{"compound": "Ba3Cr2O8", "space_group": "R-3m", "system": "+0.75% biaxial strain in the (10-10) plane", "method": "DFT (r2SCAN)", "average in-plane stress (tensile positive) [GPa]": 1.005}